* diamond-cubic Ge (Fd-3m), vacancy of Ge, at the measured lattice, charge -3, spin 1/2, about C1 symmetry, nucleus: Ge with 3 Ge at 2.49 to 2.54 Å, 3.19 Å from the atom with the most spin: r2SCAN on HSE06 geometries (remark: probably depends on the cell's size; sensitive to the k-mesh; the isotropic part lacks core polarization) a_iso(⁷³Ge) -127 MHz, uniaxial part (A∥ − A_iso)/2 of the Ge-73 hyperfine tensor -4.55 MHz
* tetragonal germanium(IV) oxide, N(O), charge 0, spin 1/2, about C2v symmetry, nucleus: Ge with 5 O at 1.86 to 1.92 Å and 1 N at 1.91 Å, 1.91 Å from the atom with the most spin, mean of 2 alike: DD-PBE0 on HSE06 geometries (remark: the isotropic part lacks core polarization) a_iso(⁷³Ge) 19.1 MHz, uniaxial part (A∥ − A_iso)/2 of the Ge-73 hyperfine tensor 0.49 MHz
* zinc-blende SiGe, V(Ge), an ordered alloy, charge -1, spin 1/2, about Cs symmetry, nucleus: Ge with 4 Si at 2.40 to 2.42 Å, 6.26 Å from the atom with the most spin: DD-PBE0 on HSE06 geometries (remark: a lower, rearranged state exists; the state is in doubt; the ground state is unsure; the isotropic part lacks core polarization) a_iso(⁷³Ge) -2.95 MHz, uniaxial part (A∥ − A_iso)/2 of the Ge-73 hyperfine tensor -0.90 MHz